## AsB3Ga2N4 (Imm2)
MACE-MPA-0 (machine-learned potential) results
remark: doubtful: it relaxed to a cell whose proportions differ from the given one's by over 8%
bulk modulus: 203 GPa

## InGa5As3P3 (P3m1)
PET-OMat-S+D3(BJ) (machine-learned potential) results
bulk modulus: 69 GPa

## Ge3C (P-6m2)
PET-OMat-S (machine-learned potential) results
bulk modulus: 61 GPa

## MoNbSe2Te2 (P2/m)
SevenNet-l3i5 (machine-learned potential) results
bulk modulus: 16 GPa

## AlGa2N4Y (P2/m)
r²SCAN+rVV10 results
bulk modulus: 189 GPa

## L12 AuNi3
MACE-MPA-0 (machine-learned potential) results
bulk modulus: 173 GPa

## rock-salt cadmium monosulfide
PBEsol results
bulk modulus: 84 GPa
experimental value: CdS (P63mc): bulk modulus = 59 GPa

## ScInN2 (P-4m2)
revPBE results
bulk modulus: 122 GPa

## boron nitride (BN) (Fm-3m)
LDA results
bulk modulus: 416 GPa
experimental value: BN (zinc blende, F-43m): bulk modulus = 400 GPa (300 K, adiabatic, derived from elastic constants)

## NbW (Cmmm)
SevenNet-l3i5 (machine-learned potential) results
bulk modulus: 245 GPa

## RuCoNi (I4mm)
MACE-MPA-0 (machine-learned potential) results
bulk modulus: 227 GPa

## Al5CuNi (Cm)
SevenNet-l3i5 (machine-learned potential) results
bulk modulus: 104 GPa

## bismuth arsenide (BiAs) (R3m)
PBEsol results
bulk modulus: 50 GPa

## Hf3O8Zr (C222)
PBE results
bulk modulus: 182 GPa

## wolfram (W)
PBE results
bulk modulus: 306 GPa
experimental value: bulk modulus = 323.2 GPa (298 K, isothermal)

## AlAs2In4Sb3 (R3m)
PET-OMAD-S+D3(BJ) (machine-learned potential) results
bulk modulus: 52 GPa

## Ga2AlAsSb2 (P3m1)
PBEsol results
bulk modulus: 56 GPa

## Al12P6BiSb4As (Cm)
MACE-MPA-0 (machine-learned potential) results
bulk modulus: 70 GPa

## CeCo2Ga2 (I4/mmm)
PET-OMat-S (machine-learned potential) results
bulk modulus: 100 GPa

## WZ indium monophosphide
PBEsol results
bulk modulus: 67 GPa
experimental value: InP (F-43m): bulk modulus = 72.5 GPa

## AlNbCSi (R3m)
SevenNet-l3i5 (machine-learned potential) results
remark: doubtful: it relaxed to a cell whose proportions differ from the given one's by over 8%
bulk modulus: 175 GPa

## C4GeSn5 (Imm2)
PET-OMat-S (machine-learned potential) results
bulk modulus: 93 GPa

## AsIn2P (P-4m2)
r2SCAN results
bulk modulus: 63 GPa

## Mg4SrZr (P-6m2)
SevenNet-l3i5 (machine-learned potential) results
bulk modulus: 36 GPa

## Na3SbS4 (I-43m)
LDA results
bulk modulus: 30 GPa

## delafossite silver indium oxide (R-3m)
PET-MAD-S 1.6 (machine-learned potential) results
bulk modulus: 118 GPa

## Ni3PdSi4 (Pm)
GFN1-xTB (tight binding) results
remark: doubtful: it relaxed to a cell whose proportions differ from the given one's by over 8%
bulk modulus: 101 GPa

## Al3As2P (P3m1)
PET-MAD-S 1.6 (machine-learned potential) results
bulk modulus: 71 GPa

## Rb4Se4Ti (P-43m)
PBEsol results
bulk modulus: 15 GPa

## muriate of potash (KCl)
PBEsol+SOC results
bulk modulus: 19 GPa
experimental value: bulk modulus = 17.4 GPa (NaCl structure, 298 K, adiabatic)

## fcc elemental tin
PET-OMat-S (machine-learned potential) results
bulk modulus: 47 GPa
experimental value: Sn (β, I41/amd): bulk modulus = 58.2 GPa (293 K)

## Al4SnO8 (C2/m)
rigid-ion Morse (force field) results
bulk modulus: 187 GPa